Computed values

With HISS, we obtain for Zn on Hf's site near the interface of amorphous HfO2 on amorphous In3GaZn2O8 (5.4 Å into the amorphous HfO2 from interface 1, at a site bonded to 6 O) (remark: one site in one model; a metastable level in HSE06; involves a charge at which the stack's own anions bond to each other; the same calculation in HSE06 missed its lab check) a transition level above valence band of amorphous In3GaZn2O8 (0/-1) of 2.23 eV.
With TASK, we obtain for N_O near the a-Al$_2$O$_3$/a-In$_3$GaZn$_2$O$_8$ interface (6.9 Å into the amorphous In3GaZn2O8 from interface 1, at a site bonded to 1 Ga + 1 In + 2 Zn) (remark: one site in one model; a metastable level in HSE06; the glass itself may hold the carrier; includes a wider rearrangement of the stack; not converged with the cell's size; the same calculation in HSE06 missed its lab check) a transition level above valence band of amorphous In3GaZn2O8 (+3/+2) of 1.18 eV, a transition level above valence band of amorphous In3GaZn2O8 (+2/+1) of 0.88 eV and a transition level above valence band of amorphous In3GaZn2O8 (+1/0) of 0.78 eV.